Calculated properties

monoclinic Ca₃La₂Sb₃O₁₄ (space group C2/m) | r²SCAN | elastic constant C44: 75.8 GPa | elastic constant C55: 73.5 GPa | elastic constant C66: 78.1 GPa | elastic constant C15: 4.5 GPa | elastic constant C25: 9.0 GPa | elastic constant C35: -6.9 GPa